DFT results

With HSE06 (relaxed in HSE06), we obtain for a single H₂O (molecular or dissociated into 2 OH) in a-InZnO (In:Zn = 1:3) (Fermi level at the conduction band minimum, against water vapour) (remark: a learned potential made the glass; not checked against measurements, and a related check on crystals missed; without dispersion) a site-to-site scatter (1σ) of the formation energy next to voids, q = 0, two hydroxyls of 0.32 eV.